Computed values

Within BEEF-vdW on rescaled rev-vdW-DF2 geometries, substitutional Al at the Si site 4.4 Å below the Co/Si-terminated CoSi(100) surface (remark: the same calculation in rev-vdW-DF2 missed its lab check on pure metals; the clean slab may be magnetic) is found to have an Al-for-Si substitution energy vs. solid aluminum and silicon of 0.03 eV. Within rev-vdW-DF2, a single O-for-Cu substitution 1.0 Å under the terminating Al plane of θ-CuAl$_{2}$(001) (O relaxes off the site) (remark: this method missed its lab check on pure metals) is found to have a substitution energy of O for Cu (O referenced to gas-phase H$_{2}$O minus H$_{2}$, Cu to solid Cu) of -1.12 eV. P-substituted ZrSi$_{2}$(021) (Si-terminated, one Si → P, site depth 5.3 Å) (axes c < a < b) was studied in r2SCAN+rVV10 on rescaled rev-vdW-DF2 geometries (remark: the same calculation in rev-vdW-DF2 missed its lab check on pure metals), where its substitution energy of P for Si (P referenced to gas-phase PH$_{3}$ minus 3/2 H$_{2}$, Si to solid Si) equals -0.51 eV. Within RPBE on rescaled rev-vdW-DF2 geometries, Pt in place of one Rh atom in the top plane of the Rh(111) surface (remark: the same calculation in rev-vdW-DF2 missed its lab check on pure metals) is found to have a Pt-for-Rh substitution energy vs. solid platinum and rhodium of -0.42 eV and an energy change on moving the impurity to this site from an equivalent site 4.3 Å below the surface of -0.35 eV. Mo in place of one Co atom 0.2 Å below the Al/Co-terminated CoAl(110) surface was studied in r2SCAN+rVV10 on rescaled rev-vdW-DF2 geometries (remark: the same calculation in rev-vdW-DF2 missed its lab check on pure metals; the slab may have a lower magnetic state), where its energy to replace one cobalt atom with molybdenum, using solid molybdenum and ferromagnetic solid cobalt as reservoirs equals 1.46 eV and its energy change on moving the impurity to this site from an equivalent site 4.1 Å below the surface equals -1.08 eV. Al-substituted PtSi(011) (Si-terminated, one Si → Al, site depth 5.1 Å) (axes b < a < c) was studied in rev-vdW-DF2 (remark: this method missed its lab check on pure metals), where its Al-for-Si substitution energy vs. solid aluminum and silicon equals -0.84 eV. Within RPBE on rescaled rev-vdW-DF2 geometries, Sn in place of one Ni atom 4.2 Å below the Al/Ni-terminated NiAl(110) surface (remark: the same calculation in rev-vdW-DF2 missed its lab check on pure metals) is found to have a substitution energy (Sn taken from solid α-Sn, Ni returned to ferromagnetic solid Ni) of 3.56 eV. Within rev-vdW-DF2, a single I-for-Al substitution in the surface plane of IrAl(110) with mixed Al/Ir termination (I relaxes off the site) (remark: this method missed its lab check on pure metals) is found to have a substitution energy of I for Al (I referenced to gas-phase HI minus ½ H$_{2}$, Al to solid Al) of 1.02 eV and an energy change on moving the impurity to this site from an equivalent site 4.4 Å below the surface of -6.09 eV.